DFT results

Cs4AuSb (C2/c), 197Au nuclear gamma resonance (NGR) spectrum; r2SCAN meta-GGA; Mössbauer quadrupole splitting of gold: -1.65 mm/s; V_zz at the Au nucleus: -15.5 ×10²¹ V/m²; Au-site field-gradient asymmetry parameter: 0.06
La6CoIrPt2 (R3); r2SCAN meta-GGA; magnitude of the Ir quadrupole coupling constant: 4.96 MHz; max. NQR freq. (Ir): 2.48 MHz